First-principles data

BaAs2Te2Se6 (space group P-1), (110) surface, 13.0 Å film / PBEsol / ionization potential (IP): 4.83 eV
Ni2AuZn (space group Pmmn), (100) surface, 10.6 Å film / GAM / workfunction: 4.74 eV
TiNb5C2N4 (space group P1), O substituting for C (next to 6 Nb), 1 in 8 / PBEsol / electronic density of states near the Fermi level (within about 0.4 eV): 0.403 states/eV per atom
In3BiTe (indium bismuth telluride) (space group P21/m) / PET-MAD-S 1.6 (machine-learned potential) (remark: doubtful: it relaxed to a cell whose proportions differ from the given one's by over 8%) / lowest zone-center optical phonon frequency (negative if imaginary): 17.68 cm⁻¹
ZnAl2Se4 (space group I41/amd), Ti substituting for Al, 1 in 8 / r2SCAN / a: 7.509 Å / c-axis length: 10.60 Å / mean dopant-site bond length (CN = 6): 2.603 Å / relative change in volume per atom: 0.621 %
HfRhPdSn (space group F-43m), neutral Hf vacancy, 32-atom cell / r2SCAN+rVV10 / electronic density of states near the Fermi level (within about 0.4 eV): 0.572 states/eV per atom
Lu4SiCCl4 (space group P2/m) / r2SCAN+D3(BJ) / ΔE_f: -1.77 eV/atom
NbPtSi (niobium platinum silicide) (space group Pnma), (010) facet, 9.5 Å thick film / HISS / workfunction: 4.70 eV
In2Al4As3Sb3 (space group P3m1), point defect Sb_In⁰ (next to 4 As), pure-element reservoirs, 48-atom supercell / PBEsol (remark: doubtful) / energy of formation: 1.70 eV
HfTi2O (hafnium titanium oxide), (100) surface slab, slab thickness of about 9 Å, indexed in the ordered cell, Ti atoms nearest the surface replaced with Mo / r2SCAN / workfunction: 3.95 eV
intermetallic Y7Pt3 (space group P63mc), point defect Vac_Y⁰ (site 3 of 3), in the platinum-rich limit, using a cell of 40 atoms / r2SCAN / energy of formation: 0.48 eV
V2CrB6 (vanadium chromium boride) (space group P6/mmm), point defect Ta_V, 1 out of 12 / OFR2 / electronic density of states near the Fermi level (within about 0.4 eV): 0.405 states/eV per atom / degree of spin polarisation around E_F: 1.42 % / total magnetic moment per cell: 7.979 μB / highest spin moment of any atom: 1.634 μB
φ-AgIn2 (space group I4/mcm), point defect Hf_In, 1 out of 16 / PBEsol / electronic density of states near the Fermi level (within about 0.4 eV): 0.418 states/eV per atom
EuHgPb (space group P63mc), (10-10) surface, 12.9 Å film / PBEsol (remark: doubtful: the average over energy may be far from the value at the Fermi level itself, and can even change the other way) / electronic density of states near the Fermi level (within about 0.2 eV): 1.518 states/eV per atom / degree of spin polarisation around E_F: 81.36 %
intermetallic ScAgGa(11-20) (space group P63/mmc), 8.9 Å thick film / HSE06 / electronic density of states near the Fermi level (within about 0.2 eV): 0.503 states/eV per atom
TiS2 (space group C2/m), sheet, 1 layer / r2SCAN+D3(BJ) / cleavage energy E_cl: 0.40 J/m²
Nb3MoN4 (space group P-6m2), neutral Mo vacancy, 32-atom cell, from the pure elements / PET-MAD-S 1.6 (machine-learned potential) / energy of formation: -0.83 eV
intermetallic FeCoPdNi(110) (space group P4mm), 7.2 Å thick film / HSE06 (remark: doubtful: it includes the strain energy of another functional's geometry) / surface energy: 1.48 J/m²
Sc6Zn5Si (scandium zinc silicide) (space group Cmmm) / HSE06 / calculated E_gap: 0.00 eV
Mn6Co5Ge (space group Cmmm), (010) surface, 6.0 Å film / r2SCAN (remark: doubtful) / surface energy: 2.53 J/m²
In3P2Sb (space group Cm) / r2SCAN / V/N: 28.6 Å³ per atom
Mg2Zn3S4Te(11-20) (space group R3m), 5.9 Å thick film / r2SCAN+rVV10 / CBM depth below vacuum: 3.23 eV
SbTaO4 (space group Pnna), point defect N_O (2-fold site), 6.25% N doping / PBEsol / total magnetic moment per cell: 1 μB / highest spin moment of any atom: 0.464 μB
NdAlGe2 (neodymium aluminum germanide) (space group P-3m1) / HSE06 / calculated E_gap: 0.00 eV
SnH2F2 (space group P21), In substituting for Sn, 1 in 6 / HSE06+D3(BJ) / calculated max. energy gap near E_F: 2.007 eV / calculated HOMO-LUMO gap: 1.619 eV / total magnetic moment per cell: 1 μB
Ti3FeN (space group Cmcm) / WC / electronic density of states near the Fermi level (within about 0.4 eV): 0.761 states/eV per atom
Ga3Al5P2As6 (space group R3m), point defect In_Al (site 4 of 5), 1 out of 15 / r2SCAN+D3(BJ) / energy of substitution: 0.64 eV
CrTi3TaC5 (chromium titanium tantalum carbide) (space group R3m), point defect Mn_Cr, 1 out of 4 / PBEsol (remark: doubtful: the cells may differ in a second way, such as a distortion that only some of them made, so their differences needn't come from the stated change) / electronic density of states near the Fermi level (within about 0.4 eV): 0.282 states/eV per atom / degree of spin polarisation around E_F: 7.20 % / total magnetic moment per cell: 3.697 μB
intermetallic Ni4Zn(110) (space group I4/m), 3.9 Å thick film / r2SCAN / electronic density of states near the Fermi level (within about 0.2 eV): 0.878 states/eV per atom / degree of spin polarisation around E_F: -64.00 % / highest spin moment of any atom: 0.788 μB
intermetallic V2Ni13(001) (space group P-1), 12.3 Å thick film / PET-OMat-S (machine-learned potential) / surface energy: 2.46 J/m²
TiMoC (titanium molybdenum carbide) (space group R3m) / MS-PBEl / calculated E_gap: 0.00 eV
Y2Mn3FeSi4 (yttrium manganese iron silicide) (space group P-4m2), point defect Co_Fe, 1 out of 4 / PET-OMat-S (machine-learned potential) / energy of substitution: -0.27 eV